{"compound": "ordered PbBiFeZr₀.₅Ti₀.₅O₆", "space_group": "C2", "method": "BLYP", "remark": "not the ground state; doubtful: it includes the strain energy of another functional's geometry", "energy of mixing from PbBiFeTiO6 and PbBiFeZrO6 in the Imm2 structure [meV/atom]": -1.887}
{"compound": "rhombohedral GeSe (11-20) surface", "system": "3.9 Å thick layer", "method": "PBEsol", "surface energy [J/m2]": 0.29}
{"compound": "ordered CuAl₀.₅Ga₀.₅O₂ (11-20) surface", "space_group": "P-3m1", "system": "7.4 Å thick layer", "method": "r2SCAN+D3(BJ)-ATM", "ionization energy [eV]": 4.67}
{"compound": "vacancy-ordered double perovskite Rb₂TeCl₆ (111) surface", "system": "18.3 Å thick layer", "method": "HSE06@PBE", "ionization energy [eV]": 6.74}
{"compound": "MgCd2Zn3O6", "space_group": "C2", "system": "neutral Zn vacancy (site 1 of 2), 36-atom cell", "method": "revPBE+D3(BJ)", "net spin moment of the cell [μB]": 1.998, "largest spin moment on one atom [μB]": 0.318}
{"compound": "VB₂", "system": "(11-20) surface slab, ≈8 Å thick, V → Cr substitution at the outermost V sites", "method": "PBE", "net moment [μB/atom]": 0.17}
{"compound": "Ti₂N₂O", "space_group": "Cmc2₁", "system": "neutral N vacancy, 30-atom simulation cell", "method": "r2SCAN0", "remark": "doubtful", "calculated widest gap near the Fermi level [eV]": 1.728}
{"compound": "GaAlP2", "space_group": "P3m1", "method": "LDA", "volume [Å³/atom]": 19.9}
{"compound": "Ni", "space_group": "Fm-3m", "method": "AM05", "net moment [μB/atom]": 0.60, "experiment": "saturation moment per atom 0.6 μB (bulk value)"}
{"compound": "AlSb (110) surface", "space_group": "F-43m", "system": "10.9 Å thick layer", "method": "HSE06", "electron affinity [eV]": 4.18, "experiment": "electron affinity 3.6 eV (single crystal, (110) face, 300 K)"}
{"compound": "PdNi (001) surface", "space_group": "Pmmn", "system": "16.2 Å thick layer", "method": "EAM (force field)", "surface energy [J/m2]": 1.76}
{"compound": "BaCu₃Ga₄", "space_group": "P4/mmm", "system": "Co substituting for Cu (8-fold site), 16.7% Co doping", "method": "PBE", "density of states within about 0.4 eV of the Fermi level [states/eV per atom]": 0.516}
{"compound": "PtNiSi2", "space_group": "Pmn21", "system": "(100) surface, 3.5 Å film", "method": "PBE", "density of states within about 0.2 eV of the Fermi level [states/eV per atom]": 0.616}
{"compound": "GeSb₂Se₂Te₂", "space_group": "R3m", "method": "r2SCAN+rVV10", "remark": "doubtful: it includes the strain energy of another functional's geometry", "energy of formation [eV/atom]": -0.15}
{"compound": "TiSi₂O₆", "space_group": "C2", "system": "P substituting for O (site 3 of 3), 4.17% P doping", "method": "PBE", "lattice constant a [Å]": 9.651, "lattice constant b [Å]": 5.062, "lattice constant c [Å]": 5.848, "mean distance from the doped site to its 2 nearest neighbours [Å]": 2.318, "change in volume per atom [%]": 3.115}
{"compound": "ordered Nb₀.₈Ta₀.₂W₀.₄Mo₀.₆", "space_group": "Amm2", "method": "r2SCAN", "volume [Å³/atom]": 16.8}
{"compound": "rock-salt HfN", "space_group": "Fm-3m", "system": "(001) surface, 11.3 Å film", "method": "PBE", "density of states within about 0.2 eV of the Fermi level [states/eV per atom]": 0.311}
{"compound": "Al5AsSb4", "space_group": "Cm", "method": "PBEsol", "lattice constant a [Å]": 7.412, "lattice constant b [Å]": 4.299, "lattice constant c [Å]": 17.64, "density [g/cm³]": 4.157, "mean distance to the nearest neighbour [Å]": 2.599, "mean distance from Sb to its 4 nearest neighbours [Å]": 2.645}
{"compound": "YAuO₂", "space_group": "P6₃/mmc", "system": "neutral O vacancy, biaxially strained by -1.5% in the (0001) plane, supercell of 32 atoms, pure-element chemical potentials", "method": "r2SCAN", "remark": "doubtful: it includes the strain energy of another functional's geometry", "defect formation energy [eV]": 4.00}
{"compound": "GaAlO3", "space_group": "R3c", "system": "(11-20) surface, 7.3 Å film", "method": "HSE06@PBE", "electron affinity [eV]": 4.42}
{"compound": "zinc-blende CdTe", "space_group": "F-43m", "system": "neutral Cd-on-Te antisite, 32-atom cell, Cd-rich", "method": "rSCAN", "remark": "doubtful: it includes the strain energy of another functional's geometry", "defect formation energy [eV]": 2.61}
{"compound": "TiSi₃O₈", "space_group": "Immm", "method": "PBE", "hole mass (harmonic mean over directions) [m_e]": 1.475}
{"compound": "ordered Sn₁.₅Ge₁.₅N₄", "space_group": "R3", "system": "C substituting for N (next to 3 Sn), sublattice concentration 1/16", "method": "PBE0@PBE", "calculated widest gap near the Fermi level [eV]": 2.186, "calculated gap between filled and empty levels [eV]": 2.186, "net spin moment of the cell [μB]": 1, "largest spin moment on one atom [μB]": 0.235}
{"compound": "α-Li₂O (111) surface", "system": "13.4 Å thick layer", "method": "PBEsol+D3", "calculated smallest direct gap [eV]": 3.023}
{"compound": "K4Ag2SbBi", "space_group": "Amm2", "method": "r2SCAN+rVV10", "remark": "doubtful: it includes the strain energy of another functional's geometry", "energy of formation [eV/atom]": -0.43}
{"compound": "NiAl₄ (001) surface", "space_group": "I4/m", "system": "7.7 Å thick layer", "method": "PBE", "work function [eV]": 4.15}
{"compound": "ordered Sn₀.₅Ge₀.₂₅Si₀.₂₅", "space_group": "R3m", "system": "Ga substituting for Sn (next to 1 Si and 3 Sn), sublattice concentration 1/14", "method": "PBE", "density of states within about 0.4 eV of the Fermi level [states/eV per atom]": 0.200}
{"compound": "ordered Cs₀.₇₅K₀.₂₅F", "space_group": "Pm-3m", "method": "PBEsol", "shear modulus (Hill average) [GPa]": 11.60, "Young's modulus (Hill average) [GPa]": 30.38, "highest zone-centre vibration of the computed cell [cm⁻¹]": 160.3, "Poisson's ratio (Hill average)": 0.309, "longitudinal speed of sound in a polycrystal [km/s]": 3.132, "transverse speed of sound in a polycrystal [km/s]": 1.647}
{"compound": "Ti₂AgCu", "space_group": "P4mm", "method": "EAM (force field)", "remark": "doubtful: it relaxed to a cell whose proportions differ from the given one's by over 8%", "bulk modulus [GPa]": 97}
{"compound": "Sb₂Se₃", "system": "freestanding sheet", "method": "PBEsol", "ionization energy [eV]": 5.64}
{"compound": "L10 PdPt", "system": "neutral O interstitial, 32-atom simulation cell, Pt-rich chemical potentials", "method": "optB86b-vdW", "remark": "doubtful: it includes the strain energy of another functional's geometry", "defect formation energy [eV]": 1.13}
{"compound": "α-LiFeO2-type LiInO₂ (110) surface", "system": "7.7 Å thick layer", "method": "SevenNet-l3i5 (machine-learned potential)", "surface energy [J/m2]": 1.35}